CaGa5 (F-43m) / PBE / density of states at the Fermi level 0.596 states/eV per atom
SbInSe2Te (R3m) / HSE06@PBE (remark: doubtful: the step to a band edge, which was taken from another method's bands, may not hold here) / calculated smallest direct gap 0.555 eV
La2ScGaO6 (P4/mmm) / PBEsol / electron effective mass 0.60 m_e
LuFe6Ge3Si3 (P-6m2), non-spin-polarized / PBEsol / energy relative to the ferromagnetic start 123.2 meV per Fe atom
Hf3SnS3Se5 (P3m1) / LAK (remark: doubtful: it includes the strain energy of another functional's geometry) / formation energy -1.3 eV/atom
ZrGeSi2O8 (P2/m), +1% biaxial strain in the (100) plane / PBEsol / calculated smallest direct gap 1.424 eV
GeSi2O6 (C2), on the lattice of TiSi2O6 / PBEsol (remark: without LO-TO splitting) / highest zone-center phonon 1116 cm-1
W3Re (Immm), under uniaxial strain of +1.5% in the [001] direction / r²SCAN / lowest optical phonon at the zone centre (negative if imaginary) 95.79 cm⁻¹
Ga4Al2P3Sb3 (P-4m2) / LDA / hole mass (harmonic mean over directions) 0.122 m_e
SrSc2ZrO6 (Pmc2_1) / r²SCAN (remark: doubtful: it includes the strain energy of another functional's geometry) / formation energy -3.6 eV/atom
CuAl3 (C2/m), under uniaxial strain of +1.2% in the [100] direction / MACE-MPA-0 (machine-learned potential) / lowest optical phonon at the zone centre (negative if imaginary) 68.12 cm⁻¹
Ge2Sb2Te5 (Cm), under uniaxial strain of +3% in the [001] direction / r²SCAN / volume 32 Å³/atom